DFT (r2SCAN) predicts that bromine replacing arsenic in zinc blende GaAs (charge +2) has an on-site force constant of Br (in any direction) of 2.7 eV/Å².